Computed values

When AcCoBr [P-3m1] is calculated with r2SCAN+rVV10 (remark: the magnetic order is undecided), the magnetic moment per atom is 0.4 μB per atom. We ran r2SCAN+U on LiMn₄O₈ [No. 8] and found that its maximum atomic magnetic moment μ_max is 3.24 μB, its magnetization is 0.00 T and its magnetic energy difference ΔE = E_other − E_FM (lowest-energy other order) is -4 meV per magnetic atom.